Calculated properties

Within r²SCAN, Dion–Jacobson CsBa2Ta3O10 is found to have an electrons per atom (filled shells, O 2p) of 5.0 and a band centre from the valence band top (filled shells, O 2p) of -2.07 eV. Fe(HF2)F2 in C2/c was studied in HSE06, where its sizes of the largest moments within atomic spheres (Fe) equals 4.12 μB.